reaction of adsorbed BF with adsorbed H to form adsorbed HF and adsorbed B on molybdenum (110) / RPBE//rev-vdW-DF2 (remark: only an estimate, as no saddle converged) / activation energy E_a (reference: reactants adsorbed separately) 2.55 eV
CH3C(CH2)OH* + O* → CH3C(CH)OH* + OH* on Ru(0001) / RPBE//rev-vdW-DF2 / activation energy E_a (reference: reactants adsorbed separately) 1.38 eV